Computed values

PBEsol predicts that Ga4AlAs5 in I-4 (+0.5% biaxial strain in the (001) plane) has an electron effective mass of 0.04 m₀.
AK13 gives Ga2SeS in P2/m an electron effective mass of 0.49 m₀.
rev-vdW-DF2 predicts that C2H4O2SSe in Pc (at 4.5 GPa) has an electron effective mass of 0.85 m₀.
PBEsol predicts that Ga2BaGeO6 in R-3 has an electron effective mass of 0.35 m₀.
PBEsol predicts that ordered Na2CuI2.5Cl0.5 in C2/m has an electron effective mass of 0.24 m₀.
r²SCAN+rVV10+SOC predicts that InScS2 in P63/mmc has an electron effective mass of 0.42 m₀.
r²SCAN gives PbRhZrLi in F-43m an electron effective mass of 2.31 m₀.
AM05 predicts that La4SSe5 in Immm has an electron effective mass of 0.44 m₀.
HLE16 gives Ba3As2S8 in P-3m1 (+1.5% biaxial strain in the (0001) plane) an electron effective mass of 0.59 m₀.
r²SCAN+D3(BJ) gives C6Cl2N2S4 in P21/c an electron effective mass of 1.50 m₀.
r²SCAN predicts that monoclinic indium digermanate has an electron effective mass of 0.26 m₀.
r²SCAN+rVV10 predicts that ordered Sn1.5Ge1.5Cl8 in P1 (+1.5% uniaxial strain along [100]) has an electron effective mass of 1.51 m₀.
SCAN+rVV10 gives C7H7IN2S in P-1 (at 2 GPa) an electron effective mass of 2.36 m₀.
PBEsol predicts that CuAuK2Te2 in C2/m has an electron effective mass of 0.31 m₀.
r²SCAN predicts that ordered Al1.5Ga0.5Se3 in Cm (-1.5% biaxial strain in the (001) plane) has an electron effective mass of 0.41 m₀.
r²SCAN+rVV10 gives C2As2F12N2Te4 in P21/c (at 4 GPa) an electron effective mass of 1.06 m₀.